First-principles data

Within LMBJ, orthorhombic YBO2S (space group Cmc2_1, no. 36) (remark: doubtful) is found to have a hole mass (harmonic mean over directions) of 1.323 m_e. Within optB86b-vdW, monoclinic ZnSnSe2 (space group Cm, no. 8) is found to have a computed band gap of 0.95 eV. Within PET-OMat-S (machine-learned potential), rhombohedral Al7P4As2Sb (space group R3m, no. 160) is found to have a bulk modulus of 71 GPa. monoclinic Ag3Cu2 (space group C2/m, no. 12) was studied in MACE-MPA-0 (machine-learned potential), where its formation energy equals 0.10 eV per atom.